compound & symmetry & case & method & result \\
\hline
Lu2Pt & Pnma & - & DFT (r2SCAN) & DOS near EF (about ±0.4 eV) 0.808 states/eV per atom \\
manganese aluminum & Pm-3m & aluminum-site rhenium, 1-in-16 replacement & hybrid DFT (HSE06) & DOS near EF (about ±0.4 eV) 0.343 states/eV per atom; spin polarization near the Fermi level -22.28 %; largest single-site spin moment (m_max) 3.927 μ_B \\
Sc2ZrAl6 & P6/mmm & Ta substituting for Zr, 1 in 6 & hybrid DFT (HSE06) & DOS near EF (about ±0.4 eV) 0.307 states/eV per atom \\
Zr3Co4Ge2Si2 & Immm & - & MS-B86bl & DOS near EF (about ±0.4 eV) 0.629 states/eV per atom \\